O2 adsorbed on hydroxylated α-Al2O3(0001), with 5.1 terminal OH and 5.1 bridging OH per nm², molecularly adsorbed at 0.73 per nm² by r²SCAN+rVV10 -> shortest O-H···O hydrogen bond length, from surface H to acceptor O 2.27 Å, largest change in O-O bond length on adsorption -0.001 Å
acetic acid adsorbed on α-cristobalite SiO2(101) with 4.9 Si-H per nm², molecularly adsorbed at 0.61 per nm² by r²SCAN+rVV10 (remark: at best metastable, as a reacted form is lower in r2SCAN+rVV10) -> shortest O-H···O hydrogen bond length, from the adsorbate's H to the acceptor 1.99 Å, largest change in carbon-oxygen bond length on adsorption -0.007 Å, largest change in oxygen-hydrogen bond length on adsorption 0.007 Å, largest change in C-C bond length on adsorption -0.001 Å
MeOH adsorbed on β-Si3N4(10-10) with 4.5 NH2 and 4.5 NH per nm², coverage 0.76 per nm², intact by r²SCAN+rVV10 -> shortest O-H···N hydrogen bond length, from adsorbate H to acceptor N 1.83 Å, largest change in oxygen-hydrogen bond length on adsorption 0.028 Å, largest change in carbon-hydrogen bond length on adsorption 0.003 Å, largest change in carbon-oxygen bond length on adsorption 0.001 Å